Within PBEsol, Ag2AsO8PSr2 (space group Amm2) (under uniaxial strain of -1% in the [010] direction) is found to have a static relative permittivity of 10.7.
Within r²SCAN, GaNY3 (space group Pm-3m) is found to have a D_calc of 5.476 g/cm³, a mean NN distance of 2.565 Å, an a-axis length of 4.737 Å and a ⟨d_NN⟩ (Y site, 2-fold coordination) of 2.368 Å.
As2Ga4PSb (space group I-42m) was studied in PBEsol, where its C13 equals 48.15 GPa, its C33 equals 105.4 GPa, its C44 equals 53.38 GPa, its Poisson's ratio (Voigt–Reuss–Hill average) equals 0.243, its empirical Vickers hardness estimate equals 6.309 GPa and its v_L (polycrystal) equals 4.875 km s⁻¹.
C4Hf2NbV (space group Cmmm) (constrained to the VTa2NbC4 lattice) was studied in HSE06, where its calculated bandgap energy equals 0.00 eV.